{"formula": "monoclinic HfO2", "case": "lanthanum–lutetium defect pair (La_Hf–Lu_Hf), charge -1, spin 1/2, about C1 symmetry, nucleus: La with 7 O at 2.24 to 2.45 Å, part of the defect, 2.3 Å from the atom with the most spin", "xc": "r²SCAN on HSE06 geometries", "remark": "this charge is never the stable one", "Voronoi spin population of the atom [electrons]": 0.034}